{"compound": "O-decorated asymmetric Σ75 (3 -4 0)/(2 -11 10) grain boundary (52.2°) in bcc Mo", "system": "lowest arrangement found, 2.69 solute atoms per nm²", "method": "r²SCAN", "remark": "the solute changed the boundary's structure", "shortest O-Mo distance [Å]": 2.03, "mean Bader charge of the O solute atoms [e]": -1.21, "mean Voronoi volume of the O solute atoms [Å³]": 11.4}